First-principles data

We ran HSE06 hybrid DFT on a silicon dangling bond back-bonded to three carbon atoms near the interface of SiO2 with the (11-20) face of 4H-SiC (0.8 Å from interface 1, 4H-SiC side) (remark: one site in one model; this method failed its lab check) and found that its vertical transition level for charge 0 to -1 above the VBM of 4H-SiC is 3.44 eV, its reorganization energy in the final charge state, q = 0 → -1 is 0.61 eV, its vertical transition level for charge -1 to 0 above the VBM of 4H-SiC is 2.02 eV, its reorganization energy in the final charge state, q = -1 → 0 is 0.81 eV and its offset ΔQ of the potential energy minima in the configuration coordinate diagram, 0/-1 is 1.7 amu^½ Å.